Calculated properties

[DD-PBE0 on HSE06 geometries] beta-Si3N4 in P63/m, C–Hf defect pair (C_Si–Hf_Si), charge -3, spin 1/2, about C1 symmetry, nucleus: Si with 4 N at 1.77 to 1.91 Å and 1 C at 1.93 Å, 1.93 Å from the atom with the most spin (remark: the isotropic part lacks core polarization): isotropic HFCC of ²⁹Si = 17.8 MHz, anisotropic part b of the silicon-29 hyperfine interaction (where A∥ = a + 2b) = 1.34 MHz
[DD-PBE0 on HSE06 geometries] 4H-SiC, B–Si defect pair (B_C–Si_C), 4H polytype, charge 0, spin 1/2, on the quasi-cubic site of C and the quasi-cubic site of C, about C1 symmetry, nucleus: Si with 2 C at 1.85 Å, 1 B at 1.92 Å and 1 Si at 2.19 Å, 1.92 Å from the atom with the most spin (remark: the isotropic part lacks core polarization): isotropic HFCC of ²⁹Si = -4.05 MHz, anisotropic part b of the silicon-29 hyperfine interaction (where A∥ = a + 2b) = -21.8 MHz
[HSE06] diamond cubic Si in Fd-3m, Au on Si's site next to interstitial Mn, charge -1, spin 5/2, about C3v symmetry, nucleus: Si with 4 Si at 2.36 to 2.44 Å and 1 Mn at 2.73 Å, 2.73 Å from the atom with the most spin, mean of 3 alike (remark: sensitive to the k-mesh; the isotropic part lacks core polarization): isotropic HFCC of ²⁹Si = -2.91 MHz, anisotropic part b of the silicon-29 hyperfine interaction (where A∥ = a + 2b) = -1.03 MHz